DFT results

Compound; Symmetry; Method; Result; lab value
RuCo3NiSi10; Cm; DFT (r2SCAN); ΔEf -0.39 eV atom⁻¹; -
Na2SrSiS4; I-42m; DFT (r2SCAN); "mass per unit volume 2.575 g/cm3; avg. NN distance rNN 2.391 Å; unit-cell parameter a 7.073 Å; cell length c 7.474 Å; average nearest-neighbor distance at the 4-coordinate Si site 2.133 Å"; Na2SrSiS4 (trigonal, R3c): density 2.638 g/cm³ (calculated from X-ray cell)
Cu7Zn; P2/m; MACE-MPA-0 (machine-learned potential); lowest zone-center optical phonon frequency (negative if imaginary) 71.17 cm^-1; -
Cd4Rh2HgSi; R3m; optB88-vdW; calculated bandgap energy 0.00 eV; -
NaThCuS3; Cmcm; hybrid DFT (HSE06); calculated Eg^dir 2.905 eV; -
Ge2Sc2S5; P-3m1; DFT (LDA); lowest zone-center optical phonon frequency (negative if imaginary) 35.27 cm^-1; -
AgBi2; Cmcm; PET-OMat-S (machine-learned potential); V/N 29.5 A^3/atom; -
MoSi3C4; P3m1; DFT (PBEsol); "elastic stiffness c33 472.7 GPa; elastic stiffness c44 58.37 GPa; Voigt-Reuss-Hill Poisson ratio ν_VRH 0.320; longitudinal wave speed cL in a polycrystal 8.888 km s⁻¹; polycrystalline transverse sound velocity 4.575 km s⁻¹; θD from elastic constants 687.3 K"; -